DFT results

[r2SCAN] W3Fe3N (space group Fd-3m): DOS at the Fermi level (SOC included) = 0.78 per eV per atom, cohesive energy including spin-orbit coupling = 5.95 eV/atom
[r2SCAN] KPaNb₂O₈ (space group P-3m1): number of electrons in occupied 4d states per Nb atom = 2.6, normalized first moment of the occupied Nb 4d projected density of states about the VBM = -2.56 eV, number of electrons in occupied 2p states per O atom = 4.7, normalized first moment of the occupied O 2p projected density of states about the VBM = -1.58 eV
[r²SCAN+rVV10] BaCeNiSe₄ (space group P2₁/m): density of states at the Fermi level = 0.53 per eV per atom
[r2SCAN] ScMg5 (space group Cmmm): hyperbolic bandwidth = 0.00 eV, interband ε_2 averaged over 800–2500 nm = 52
[r2SCAN] NiAsS (space group P2₁3): nickel electric field gradient (V_zz) = -1.46 ×10²¹ V/m², Ni quadrupolar asymmetry parameter η_Q = 0.00, size of the Ni NMR quadrupolar coupling C_Q = 5.70 MHz, highest Ni NQR frequency = 2.85 MHz, arsenic electric field gradient (V_zz) = 19.9 ×10²¹ V/m², As quadrupolar asymmetry parameter η_Q = 0.00
[r²SCAN+rVV10] CsRbCuAs (space group Ama2): volume per atom = 32.1 Å³ per atom
[r2SCAN] Mo₂NiRh (space group Pmmn): density of states at the Fermi level = 0.62 per eV per atom
[r2SCAN] CsLiN2H4S2O6 (space group P-1): formation energy = -1.25 eV/atom
[r2SCAN] ZrCuZn2 (space group Cmcm): Bader volume averaged over Zr sites = 15.2 Å^3, Bader volume averaged over Cu sites = 15.5 Å^3, Bader volume averaged over Zn sites = 15.4 Å^3
[r²SCAN+rVV10] BaSi2As2 (space group P42mc): electron mass m* in the basal (ab) plane = 0.38 m0, electron effective mass along c = 1.3 m0
[r2SCAN] V₆IrAu (space group Pm-3): shear modulus = 106 GPa, Young modulus = 271 GPa, Poisson ratio (ν) = 0.27, volumetric mass density = 10.4 g/cm3, bulk modulus of elasticity = 198 GPa, universal anisotropy factor A_U = 0.29
[r2SCAN] Ca₂RhIr₃P₄ (space group P-4m2): shear modulus = 63.7 GPa, Young modulus = 170 GPa, Poisson ratio (ν) = 0.33, volumetric mass density = 9.09 g/cm3, bulk modulus of elasticity = 169 GPa, universal anisotropy factor A_U = 0.16